Simulation summary

R-type WS2 homobilayer switching from AbA BcB to AbA CaC stacking by interlayer sliding, at 8 GPa vertical pressure, sites listed from the bottom up, capitals for anions by LDA (remark: not checked against measurements) => 2D elastic tensor component C11 of one layer 158.4 N/m, 2D elastic tensor component C12 of one layer 32.1 N/m
beta-Si3N4 (space group P63/m), interstitial H, charge +1 by HSE06 => on-site spring constant k_min of hydrogen in the most compliant direction 6.7 eV/Å², intermediate principal value of the onsite force-constant tensor Φii of the hydrogen atom 6.7 eV/Å², largest eigenvalue of the on-site force-constant matrix of H 21.7 eV/Å²